Computed values

| compound | space group | system | theory | surface energy [J/m²] |
|---|---|---|---|---|
| platinum nickel silicide (PtNiSi2) | Pmc21, orthorhombic | (010) facet, 17.3 Å thick film | DFT-PBEsol | 2.3 |